Computed values

rev-vdW-DF2 gives BN(C(CH3)(NCH3))(CH3) adsorbed on Ru(10-15) a minimum adsorbate–surface B–Ru distance of 2.22 Å, a minimum adsorbate–surface N–Ru distance of 2.05 Å, a boron–nitrogen bond length in the adsorbate of 1.50 Å, a longest N–C bond in the adsorbed species of 1.47 Å and a length of the C–C bond in the adsorbed state of 1.50 Å.